Computed values

r2SCAN gives the complex of an interstitial N atom and a substitutional P_Mo defect in cubic Mo (space group Im-3m) (periodic simulation cell of 108 sites) (remark: not checked against measurements; the interaction reaches far, so further shells and periodic images may matter) a maximum binding energy among the configurations examined (attraction positive) of 0.705 eV.